First-principles data

HfCo4Si2 (space group P42/mnm) by DFT-r2SCAN -> D(E_F) with spin-orbit interaction 0.71 per eV per atom, cohesive energy per atom with spin-orbit coupling (SOC) 5.29 eV per atom
Ra2TeSe (space group R-3m) by r²SCAN+rVV10 -> avg. Bader vol. (Ra) 34.1 Å^3, avg. Bader vol. (Te) 56.8 Å^3, avg. Bader vol. (Se) 46.9 Å^3
SrCaPbCl6 (space group P42nm) by r²SCAN+rVV10 -> closest Ca–Cl contact distance 2.73 Å, closest Sr–Cl contact distance 2.86 Å, closest Pb–Cl contact distance 2.87 Å
LaTaSn (space group P4/nmm) by DFT-r2SCAN -> average Bader charge of La 1.18 e, average Bader charge of Ta 0.31 e, average Bader charge of Sn -1.48 e
Pd5PtCu2 (space group Pbam) by DFT-r2SCAN -> ΔE_f -0.1 eV per atom
NdMgNi4 (space group F-43m) by DFT-r2SCAN -> modulus of rigidity 54.9 GPa, Young's modulus of elasticity 144 GPa, Poisson's ratio ν 0.31, theoretical density 7.71 g/cm^3, bulk modulus −V(∂P/∂V) 126 GPa, universal elastic anisotropy index 0.13
LiAuF5 (space group P-1) by DFT-r2SCAN -> 5d-projected electron count per Au site in the occupied bands 8.3, mean energy of the filled gold 5d states measured from the valence band edge -4.24 eV, 2p-projected electron count per F site in the occupied bands 5.5, mean energy of the filled fluorine 2p states measured from the valence band edge -3.01 eV
TlVF2 (space group R-3m) by r²SCAN+U+rVV10 -> colour parameter L* 82, CIELAB a* -1, color parameter b* -1, metric chroma C*_ab 1